First-principles data

Zr5Ge4 in P63/mcm, Mo_{Zr} center (8-fold site), on 1 of 20 sublattice sites by LDA => density of states within about 0.4 eV of the Fermi energy 0.449 states/eV per atom
Mg2Zn3S3Te2 in R3m by GGA-PBEsol => calculated largest spacing between adjacent energy levels near the Fermi level 0.625 eV, calculated gap between the highest occupied and lowest unoccupied levels 0.625 eV
GeSi2 in P-3m1, Sb_{Ge} center (next to 4 Ge), on 1 of 16 sublattice sites by GFN1-xTB (tight binding) => calculated gap between the highest occupied and lowest unoccupied levels 0.000 eV
Ni2Mo3O8 in P63mc, In_{Ni} center (6-fold site), on 1 of 4 sublattice sites by r2SCAN+rVV10 => total spin moment per cell 5 μ_B, largest local spin magnetic moment μ_spin 1.653 μ_B
La7NdRh2Ag6 in Fmm2 by PET-OMat-S (machine-learned potential) => ΔEf -0.39 eV per atom
Mo2Ni in I4/mcm, (101)-oriented surface, thickness t = 5.5 Å by r²SCAN => mean NN distance 2.430 Å, slab thickness d between the centres of the outermost atoms 3.953 Å, shortest interatomic distance 2.407 Å
Hf4TiSSe9 in Cm, free-standing 2D crystal, 2-layer slab by r2SCAN+D3(BJ) => calculated bandgap 0.45 eV
wadsleyite (magnesium orthosilicate) in Imma, Fe_{Mg} center (site 2 of 3), on 1 of 16 sublattice sites by r2SCAN+rVV10 => total spin moment per cell 4 μ_B, largest local spin magnetic moment μ_spin 3.482 μ_B
BaSrPdAg in F-43m by PET-OMAD-S (machine-learned potential) (remark: without LO-TO splitting) => ω_max(Γ) 108 cm-1
TiTaW2Co12 in Amm2, neutral V_{Co} center (site 2 of 6), supercell of 32 atoms by r²SCAN => average outward relaxation of the first-neighbor shell around the defect -0.008 Å, displacement d_max of the most displaced host atom 0.096 Å
strontium dialuminate (SrAl4O7) in C2/c, Hf_{Sr} center, on 1 of 4 sublattice sites by WC (remark: doubtful: the moment doesn't fit the electron count, so bands are partly filled on this k-mesh) => total spin moment per cell 0.889 μ_B, largest local spin magnetic moment μ_spin 0.653 μ_B
SrS2 in C2/c, (010) surface, 4.5 Å film by HSE => ionization potential 5.59 eV
ordered InP0.5As0.5 in Pmc21 by HSE => calculated direct band gap 0.971 eV
Ba2HfMoO6 in Fm-3m, K_{Ba} center, on 1 of 8 sublattice sites by GGA-PBEsol => density of states within about 0.4 eV of the Fermi energy 0.427 states/eV per atom, total spin moment per cell 0.000 μ_B, largest local spin magnetic moment μ_spin 0.000 μ_B
Ni2SnTe2 in P63/mmc, free-standing 2D crystal, 1-layer slab by r2SCAN+D3(BJ) => ΔEf -0.20 eV per atom
Hf5ZrC4N2 in P3m1, neutral V_{C} center (site 3 of 4), 48-atom supercell, referenced to the pure elements by r²SCAN => defect formation enthalpy ΔHf 2.03 eV